Simulation summary

amorphous SiO2 with 4.1 OH per nm², reaction W(CO)6 → W(CO)5* + CO at a full inhibitor layer of (dimethylamino)trimethylsilane (bound by SiMe3(NMe2) + H* → SiC3H9* + C2H7N; 2.8 per nm²), 1.45 nm² cell by HSE06-D3(BJ)//r2SCAN+rVV10 (remark: not checked against measurements; an unconfirmed saddle; one patch of a glass that a learned potential made; the slab has a lower form) -> apparent activation energy relative to the separated reactants 1.60 eV, surface reaction barrier starting from the adsorbed state 2.24 eV, E_TS(inhibited) − E_TS(uninhibited), each at its best site 1.15 eV
amorphous Si3N4 with 4.3 NH2 and 4.3 NH per 100 Å² of surface, reaction [C5H7O2]* + Hf(NO3)4 → NO3* + [C5H7O2]Hf(NO3)3 at a full inhibitor layer of acetylacetone (enol) (bound by Hacac + NH2* → C5H7O2* + NH3; 3.4 per nm²), less one molecule per cell,, 1.16 nm² cell by ωB97M-V//r2SCAN+rVV10 (remark: not checked against measurements; from a constrained structure, not a true saddle; its edge-sharing tetrahedra may be unusually reactive; one patch of a glass that a learned potential made; the slab has a lower form) -> apparent activation energy relative to the separated reactants 0.95 eV, surface reaction barrier starting from the adsorbed state 2.62 eV
amorphous Al2O3 with 7.2 OH/nm², reaction O-H* + MoCl5 → O-MoCl4* + HCl at a full inhibitor layer of butylphosphonic acid (bound by BuPO3H2 + OH* → PC4H10O3* + H2O; 5.4 per nm²), 1.11 nm² cell by HSE06-D3(BJ)//r2SCAN+rVV10 (remark: not checked against measurements; from a constrained structure, not a true saddle; one patch of a glass that a learned potential made; the reference layer relaxed to a lower form; the slab has a lower form) -> apparent activation energy relative to the separated reactants 8.97 eV, surface reaction barrier starting from the adsorbed state 9.58 eV, E_TS(inhibited) − E_TS(uninhibited), each at its best site 10.42 eV
clean W(110) surface, reaction HfCp(NMe2)3 → C11H22HfN3* + H* (by C-H scission; HfCp(NMe2)3 = (cyclopentadienyl)tris(dimethylamido)hafnium) at a full inhibitor layer of (dimethylamino)trimethylsilane (bound by SiMe3(NMe2) → SiC5H14N* + ½ H2; 2.0 per nm²), less one molecule per cell,, 1.48 nm² cell by rev-vdW-DF2//r2SCAN+rVV10 (remark: not checked against measurements; an unconfirmed saddle) -> apparent activation energy relative to the separated reactants -0.96 eV, surface reaction barrier starting from the adsorbed state 0.90 eV, E_TS(inhibited) − E_TS(uninhibited), each at its best site 1.71 eV
clean Ru(0001) surface, reaction Hf(NMe2)4 → C8H23HfN4* + H* (by C-H scission; Hf(NMe2)4 = tetrakis(dimethylamido)hafnium) at a full inhibitor layer of isopropanol (bound by iPrOH → C3H7O* + ½ H2; 3.8 per nm²), 1.57 nm² cell by optB88-vdW//r2SCAN+rVV10 (remark: not checked against measurements; an unconfirmed saddle; the inhibitors move aside, over an unknown barrier) -> apparent activation energy relative to the separated reactants 0.52 eV, surface reaction barrier starting from the adsorbed state 1.30 eV, E_TS(inhibited) − E_TS(uninhibited), each at its best site 3.25 eV
TiN (100), bare, reaction [C2F3O2]* + Ru(tmm)(CO)3 → [C2F3O2]Ru(tmm)(CO)2* + CO (Ru(tmm)(CO)3 = tricarbonyl(trimethylenemethane)ruthenium) at a full inhibitor layer of CF3COOH (bound by CF3COOH → C2O2F3* + ½ H2; 5.6 per nm²), 1.78 nm² cell by rev-vdW-DF2//r2SCAN+rVV10 (remark: not checked against measurements; from a constrained structure, not a true saddle) -> apparent activation energy relative to the separated reactants 7.99 eV